Calculated properties

At the r²SCAN level, a (100) slab of V8Au [No. 139] (17.7 Å film) (remark: doubtful: a missing or small moment may come from starting with too little spin, or none) shows a work function φ of 3.9 eV.
According to HSE06, CaMgP [No. 139] has a calculated energy gap between occupied and unoccupied states of 0.147 eV.